According to rev-vdW-DF2, N substituting for O in Lu5Sn3O (Fmmm) (1 in 4) has a near-Fermi-level density of states (DOS, window half-width ≈ 0.4 eV) of 0.564 states/eV per atom.

At the DFT (PBEsol) level, a neutral Mn vacancy in MnRh3Zn4 (P4/mmm) (32-atom cell) shows a near-Fermi-level density of states (DOS, window half-width ≈ 0.4 eV) of 0.607 states/eV per atom, a spin polarisation near the Fermi level of -10.30 %, a cell spin magnetic moment of 10.34 μ_B and a largest local magnetic moment (spin contribution) of 3.302 μ_B.